ZrNi4Zn8 (I4/mmm) was studied in r²SCAN, where its lightness in the CIE L*a*b* color space equals 79, its a* equals 2, its b* coordinate in CIELAB colour space equals 2 and its C* (CIELAB color) equals 2.